Calculations on KS$_2$Tb (R$\bar{3}$m) with r2SCAN+rVV10 yield a m$_e$* (∥ ab) of 0.49 m0 and an effective electron mass in the c direction of 0.71 m0.
Calculations on S$_3$SrTe (P2$_1$2$_1$2$_1$) with r2SCAN+rVV10 yield a C11 of 36.9 GPa, a C12 of 24.1 GPa, a C13 of 17.3 GPa, a C22 of 62.2 GPa, a C23 of 39.6 GPa and a C33 of 74.2 GPa.